{"compound": "Pt8SeS7", "space_group": "P1", "system": "+0.8% uniaxial strain along [010]", "method": "GFN1-xTB (tight binding)", "energy relative to the unstrained cell [meV/atom]": 0.113, "uniaxial stress, positive in tension [GPa]": 0.284}
{"compound": "tetragonal cobalt distannide (CoSn2)", "space_group": "I4/mcm", "system": "+3% uniaxial deformation along [100]", "method": "SevenNet-0 (machine-learned potential)", "energy relative to the unstrained cell [meV/atom]": 2.618, "uniaxial stress, positive in tension [GPa]": 1.432}
{"compound": "orthorhombic NiLa4O8", "space_group": "Cmmm", "system": "+1.5% shear, axes [010] and [001]", "method": "PET-OMAD-S (machine-learned potential)", "energy relative to the unstrained cell [meV/atom]": -2.344, "shear stress [GPa]": 0.701}
{"compound": "MgHg4S2Se3", "space_group": "R3m", "system": "-2.25% biaxial strain in the (0001) plane, other dimensions held", "method": "DFT (r2SCAN)", "energy relative to the unstrained cell [meV/atom]": 11.02, "mean in-plane stress, positive in tension [GPa]": -2.925}
{"compound": "FeCoNi2", "space_group": "I4/mmm", "system": "+1.2% biaxial strain in the (001) plane", "method": "EAM (force field)", "energy relative to the unstrained cell [meV/atom]": 1.170, "mean in-plane stress, positive in tension [GPa]": 1.302}
{"compound": "monoclinic BaSiP2O8", "space_group": "C2/m", "system": "(001) in-plane biaxial strain of -0.8%", "method": "DFT (r2SCAN)", "energy relative to the unstrained cell [meV/atom]": 1.693, "mean in-plane stress, positive in tension [GPa]": -2.280}
{"compound": "Sc2S2Te", "space_group": "Immm", "system": "+3% biaxial strain in the (001) plane", "method": "PET-MAD-S 1.6 (machine-learned potential)", "energy relative to the unstrained cell [meV/atom]": 19.08, "mean in-plane stress, positive in tension [GPa]": 3.776}
{"compound": "Bi2GeO5", "space_group": "Cmc21", "system": "+3% biaxial strain in the (001) plane, other dimensions held", "method": "DFT-PBEsol", "energy relative to the unstrained cell [meV/atom]": 13.91, "mean in-plane stress, positive in tension [GPa]": 4.892}
{"compound": "trigonal Ga3AuSc2", "space_group": "P3m1", "system": "+5.4% shear, axes [0001] and [11-20]", "method": "PET-MAD-S 1.6 (machine-learned potential)", "energy relative to the unstrained cell [meV/atom]": 10.48, "shear stress [GPa]": 3.366}
{"compound": "orthorhombic AlCuRu", "space_group": "Imma", "system": "-0.5% uniaxial deformation along [001]", "method": "PET-OMat-S (machine-learned potential)", "energy relative to the unstrained cell [meV/atom]": 0.195, "uniaxial stress, positive in tension [GPa]": -0.972}
{"compound": "trigonal Sn6CuAu3Ni2", "space_group": "P-31m", "system": "(0001) in-plane biaxial strain of +1%", "method": "DFT (r2SCAN)", "energy relative to the unstrained cell [meV/atom]": 1.782, "mean in-plane stress, positive in tension [GPa]": 1.590}
{"compound": "cubic Ni5CoS8", "space_group": "F-43m", "system": "+2.4% uniaxial deformation along [110]", "method": "PET-MAD-S 1.6 (machine-learned potential)", "energy relative to the unstrained cell [meV/atom]": 3.755, "uniaxial stress, positive in tension [GPa]": 3.386}
{"compound": "rhombohedral InCu2TlCl6", "space_group": "R-3", "system": "-0.75% uniaxial deformation along [11-20]", "method": "DFT-PBEsol", "energy relative to the unstrained cell [meV/atom]": 0.074, "uniaxial stress, positive in tension [GPa]": -0.103}
{"compound": "ecandrewsite (zinc metatitanate)", "system": "(0001) in-plane biaxial strain of +3%", "method": "DFT (r2SCAN)", "energy relative to the unstrained cell [meV/atom]": 23.57, "mean in-plane stress, positive in tension [GPa]": 12.04}
{"compound": "tetragonal lanthanum orthoarsenate (LaAsO4)", "space_group": "I41/amd", "system": "(001) in-plane biaxial strain of -2%", "method": "hybrid DFT (HSE06)", "remark": "doubtful: two programs disagree under PBEsol", "energy relative to the unstrained cell [meV/atom]": 7.549}
{"compound": "BaCuBiS3", "space_group": "P21/m", "system": "+1.5% uniaxial strain along [010], other dimensions held", "method": "DFT (r2SCAN)", "energy relative to the unstrained cell [meV/atom]": 1.645, "uniaxial stress, positive in tension [GPa]": 1.509}